Simulation summary

LiNbO3-type MgTiO₃ by rigid-ion Morse (force field) → min. optical phonon freq. at Γ (imag. as negative) 210.5 1/cm
MoSSe, 2D sheet, biaxially strained in plane by +1% by GFN1-xTB (tight binding) → min. optical phonon freq. at Γ (imag. as negative) 99.92 1/cm
rhombohedral WS₂ by PBE+D3(BJ) → min. optical phonon freq. at Γ (imag. as negative) 295.9 1/cm
LiZnH₂ in P4/mmm by PET-OMAD-S (machine-learned potential) → min. optical phonon freq. at Γ (imag. as negative) -35.23 1/cm
C14 TaMn₂, -0.8% biaxial strain parallel to (0001) by DFT-PBEsol → min. optical phonon freq. at Γ (imag. as negative) 82.56 1/cm
theta-TaN by DFT-PBE → min. optical phonon freq. at Γ (imag. as negative) 511.3 1/cm
anatase TiO2 in I41/amd, +2.4% uniaxial strain along [001] by GFN1-xTB (tight binding) → min. optical phonon freq. at Γ (imag. as negative) -109.0 1/cm
Cs2HgS2O6 in R-3m by DFT-PBEsol → min. optical phonon freq. at Γ (imag. as negative) 62.11 1/cm
ordered InSe₀.₇₅S₀.₂₅ in P3m1 by MACE-MPA-0+D3(BJ) (machine-learned potential) → min. optical phonon freq. at Γ (imag. as negative) 19.62 1/cm
hcp Ru in P63/mmc, +1.12% shear strain between [0001] and [1-100] by DFT-PBEsol → min. optical phonon freq. at Γ (imag. as negative) 200.9 1/cm
RuB2 in Pmmn, -0.8% uniaxial strain along [100] by PET-MAD-S 1.6 (machine-learned potential) → min. optical phonon freq. at Γ (imag. as negative) 135.1 1/cm
PtNiAl₃ in P3m1 by PET-OMat-S (machine-learned potential) → min. optical phonon freq. at Γ (imag. as negative) 142.2 1/cm